Computed values

[PBEsol] A15 Cr3Pt, neutral Pt-site vacancy, 32-site supercell: electronic density of states near the Fermi level (within about 0.4 eV) = 1.278 states/eV per atom, spin polarization P close to the Fermi level = 0.43 %, maximum atom-resolved spin moment = 0.216 Bohr magnetons
[PBEsol] LiIn2Ag in P4/mmm: electronic density of states near the Fermi level (within about 0.4 eV) = 0.327 states/eV per atom, energy of mixing ΔE_mix (reference states: LiAg3 and LiIn3, both in space group Pm-3m) = -25.96 meV atom⁻¹
[r²SCAN] Co3S4 in I41/amd, neutral Co interstitial, 28-atom cell: electronic density of states near the Fermi level (within about 0.4 eV) = 0.556 states/eV per atom
[PBE] A7 Sb (remark: doubtful: the k-mesh, or the interpolation on it, may be too coarse): electronic density of states near the Fermi level (within about 0.4 eV) = 0.183 states/eV per atom
[PBEsol] Ti2Ta2NbVSi12 in C2, #5: electronic density of states near the Fermi level (within about 0.4 eV) = 0.297 states/eV per atom, energy of mixing ΔE_mix (reference states: TiTaVSi6 and TiTaNbSi6, both in space group P2) = 1.575 meV atom⁻¹
[LDA] TaNbC2 in P-6m2, #187, neutral C-site vacancy (next to 2 Nb and 3 Ta), 32-site supercell: electronic density of states near the Fermi level (within about 0.4 eV) = 0.393 states/eV per atom
[r2SCAN+rVV10] ZrTi2SnTe8 in P2/m, #10: electronic density of states near the Fermi level (within about 0.4 eV) = 0.441 states/eV per atom
[PBE] Fe3Co2Ni in P4/mmm, #123, substitutional Pt on the Ni site, 11.1% Pt doping: electronic density of states near the Fermi level (within about 0.4 eV) = 0.915 states/eV per atom, spin polarization P close to the Fermi level = -66.77 %, total spin moment per cell = 113.3 Bohr magnetons, maximum atom-resolved spin moment = 2.832 Bohr magnetons
[PBEsol] Ca3Ga8 in C2/m, Pb substituting for Ga (site 2 of 4), 1 in 24: electronic density of states near the Fermi level (within about 0.4 eV) = 0.325 states/eV per atom
[WC] Nb4W8TaMo in Amm2: electronic density of states near the Fermi level (within about 0.4 eV) = 0.515 states/eV per atom
[LDA] TaMoSe4 in P-6m2, P substituting for Se (next to 3 Mo), 1 in 16 (remark: doubtful): electronic density of states near the Fermi level (within about 0.4 eV) = 0.471 states/eV per atom
[PBEsol] PdCu3 in R-3m, #166, -1% biaxial strain in the (111) plane: electronic density of states near the Fermi level (within about 0.4 eV) = 0.372 states/eV per atom